Calculated properties

monoclinic CoNiAlSi₂ [P2/c] was studied in LDA (remark: doubtful: it includes the strain energy of another functional's geometry), where its formation energy per atom equals -0.62 eV/atom.
orthorhombic PtSeO₄ [Cmcm] (at 2.5 GPa) was studied in PBEsol (remark: doubtful: the gap is so narrow that the bands may be inverted), where its directionally averaged hole effective mass (harmonic mean) equals 1.915 m0.
AlPS2Se2 [P1] was studied in HSE06, where its V/N equals 25.1 Å³ per atom.
Within HSE06, tetragonal Pb₂ZrO₂Se₂ [I4/mmm] (+3% uniaxial strain along [110], other dimensions held) is found to have a calculated direct band gap of 2.196 eV, a directionally averaged hole effective mass (harmonic mean) of 0.269 m0, a strain energy per atom of 12.79 meV/atom and a σ (uniaxial, tension positive) of 6.445 GPa.
Within PET-OMat-S (machine-learned potential), tetragonal Y₂Zn₂In [P4/mbm] (remark: without LO-TO splitting) is found to have a highest phonon wavenumber at q = 0 (without LO–TO splitting) of 206 cm^-1.
Within r2SCAN, monoclinic NiPd₂CuSn₄ [C2/m] is found to have a minimum distance from Pd to its nearest neighbors of 2.617 Å and a maximum first-shell Pd–neighbour separation r_max of 2.747 Å.
tetragonal Ta₄CrW₃N₄ [I4mm] was studied in PBEsol, where its V/N equals 11.9 Å³ per atom.
tetragonal K₂GeI₄ [I4/mmm] was studied in PET-OMAD-S (machine-learned potential) (remark: without LO-TO splitting), where its highest phonon wavenumber at q = 0 (without LO–TO splitting) equals 100 cm^-1.